Simulation summary

- chalcopyrite CuAlSe2 (space group I-42d), Ni substituting for Al, 1 in 10: HSE06 hybrid DFT theoretical maximum bandgap in the neighbourhood of the Fermi energy 1.294 eV, theoretical electronic gap between occupied and empty levels 0.374 eV, total magnetization of the cell 3 μ_B, highest spin magnetic moment among all atomic sites 1.481 μ_B; vs experiment: undoped CuAlSe2 (I-42d): band gap = 2.7 eV